According to r2SCAN meta-GGA, the (11-20) surface of Ta3TiC2Sn2 in P3m1 (4.8 Å film) has an average distance from each atom to its closest neighbor of 2.285 Å, a film thickness (nucleus to nucleus) of 4.045 Å and a minimum atomic pair distance r_min of 2.038 Å.
According to r2SCAN meta-GGA, the (110) surface of Pd4Cu in I4/mmm (7.7 Å film) has an average distance from each atom to its closest neighbor of 2.634 Å, a film thickness (nucleus to nucleus) of 5.787 Å and a minimum atomic pair distance r_min of 2.552 Å.
At the r2SCAN meta-GGA level, AgPd2W(110) surface in P4/mmm (thickness t = 5.9 Å) shows an average distance from each atom to its closest neighbor of 2.699 Å, a film thickness (nucleus to nucleus) of 4.187 Å and a minimum atomic pair distance r_min of 2.611 Å.
According to r2SCAN+D3(BJ), a two-dimensional crystal of In2SeS in P63mc (4L) has an average distance from each atom to its closest neighbor of 2.583 Å, a height difference Δz between the highest and lowest atoms of 29.98 Å and an average layer-to-layer distance of 8.226 Å.
At the r2SCAN meta-GGA level, Nb2YB6(10-10) surface in P6/mmm (thickness t = 9.4 Å) shows an average distance from each atom to its closest neighbor of 2.013 Å, a film thickness (nucleus to nucleus) of 7.888 Å and a minimum atomic pair distance r_min of 1.748 Å.
At the HSE06+D3 level, a sheet of SnSe5 in C2/m (2 layers) shows an average distance from each atom to its closest neighbor of 2.646 Å, a height difference Δz between the highest and lowest atoms of 9.429 Å and an average layer-to-layer distance of 6.297 Å.
According to r2SCAN meta-GGA, the (11-20) surface of InGa4AsSb4 in R3m (6.5 Å film) has an average distance from each atom to its closest neighbor of 2.609 Å, a film thickness (nucleus to nucleus) of 5.244 Å and a minimum atomic pair distance r_min of 2.421 Å.
At the DFT (PBEsol) level, BiAgBa(11-20) surface in P63/mmc (thickness t = 9.8 Å) shows an average distance from each atom to its closest neighbor of 2.990 Å, a film thickness (nucleus to nucleus) of 7.648 Å and a minimum atomic pair distance r_min of 2.746 Å.
According to r2SCAN meta-GGA, PtGeS(110) surface in Pca21 (thickness t = 8.3 Å) has an average distance from each atom to its closest neighbor of 2.323 Å, a film thickness (nucleus to nucleus) of 8.247 Å and a minimum atomic pair distance r_min of 2.262 Å.
According to r2SCAN meta-GGA, Zn3NiZr4(110) surface in P4/mmm (thickness t = 6.9 Å) has an average distance from each atom to its closest neighbor of 2.763 Å, a film thickness (nucleus to nucleus) of 4.862 Å and a minimum atomic pair distance r_min of 2.542 Å.
According to r2SCAN meta-GGA, ZrCaP2(11-20) surface in R3m (thickness t = 7.6 Å) has an average distance from each atom to its closest neighbor of 2.593 Å, a film thickness (nucleus to nucleus) of 5.991 Å and a minimum atomic pair distance r_min of 2.479 Å.
According to DFT (PBEsol), the (100) surface of BaZnBiSb in I4/mmm (9.1 Å film) has an average distance from each atom to its closest neighbor of 2.947 Å, a film thickness (nucleus to nucleus) of 7.970 Å and a minimum atomic pair distance r_min of 2.618 Å.
At the r2SCAN meta-GGA level, the (001) surface of Ti4VN4 in I4/m (4.2 Å film) shows an average distance from each atom to its closest neighbor of 2.018 Å, a film thickness (nucleus to nucleus) of 2.310 Å and a minimum atomic pair distance r_min of 2.008 Å.
According to DFT (PBEsol), a (10-10)-cut slab of IrLa2 (t ≈ 11 Å, outermost La atoms replaced with Ce) has an average distance from each atom to its closest neighbor of 2.744 Å, a height difference Δz between the highest and lowest atoms of 8.890 Å and a first-neighbor distance from a substitutional site to the film's host atoms of 2.638 Å.
At the r2SCAN meta-GGA level, the (100) surface of TiNi2Al5 in I4/mmm (9.8 Å film) shows an average distance from each atom to its closest neighbor of 2.467 Å, a film thickness (nucleus to nucleus) of 8.037 Å and a minimum atomic pair distance r_min of 2.319 Å.
According to r2SCAN meta-GGA, SrBaGe3(001) surface in Cmcm (thickness t = 4.2 Å) has an average distance from each atom to its closest neighbor of 2.786 Å, a film thickness (nucleus to nucleus) of 2.526 Å and a minimum atomic pair distance r_min of 2.416 Å.
According to r2SCAN meta-GGA, the (001) surface of Ga-III in I4/mmm (11.2 Å film) has an average distance from each atom to its closest neighbor of 2.810 Å, a film thickness (nucleus to nucleus) of 8.607 Å and a minimum atomic pair distance r_min of 2.810 Å.
At the r2SCAN meta-GGA level, Zn3Pd2Sr2(110) surface in C2/m (thickness t = 11.4 Å) shows an average distance from each atom to its closest neighbor of 2.703 Å, a film thickness (nucleus to nucleus) of 10.46 Å and a minimum atomic pair distance r_min of 2.467 Å.
At the r2SCAN meta-GGA level, the (0001) surface of Pt3In in P63/mmc (4.6 Å film) shows an average distance from each atom to its closest neighbor of 2.758 Å, a film thickness (nucleus to nucleus) of 2.779 Å and a minimum atomic pair distance r_min of 2.721 Å.
At the HSE06 hybrid DFT level, ZnMgTe2(001) surface in Pnma (thickness t = 11.5 Å) shows an average distance from each atom to its closest neighbor of 2.673 Å, a film thickness (nucleus to nucleus) of 9.531 Å and a minimum atomic pair distance r_min of 2.628 Å.
According to DFT (PBEsol), TiIn2F6(010) surface in C2/m (thickness t = 7.5 Å) has an average distance from each atom to its closest neighbor of 1.981 Å, a film thickness (nucleus to nucleus) of 6.237 Å and a minimum atomic pair distance r_min of 1.794 Å.
At the r2SCAN meta-GGA level, Bi2Sr3O(110) surface in Cmcm (thickness t = 3.8 Å) shows an average distance from each atom to its closest neighbor of 2.611 Å, a film thickness (nucleus to nucleus) of 3.038 Å and a minimum atomic pair distance r_min of 2.213 Å.
According to r2SCAN meta-GGA, Al2CuNiCo(11-20) surface in P3m1 (thickness t = 3.9 Å) has an average distance from each atom to its closest neighbor of 2.357 Å, a film thickness (nucleus to nucleus) of 2.179 Å and a minimum atomic pair distance r_min of 2.341 Å.
At the DFT (PBEsol) level, the (11-20) surface of CoO in P63mc (8.6 Å film) (remark: not the ground state) shows an average distance from each atom to its closest neighbor of 1.833 Å, a film thickness (nucleus to nucleus) of 7.056 Å and a minimum atomic pair distance r_min of 1.790 Å.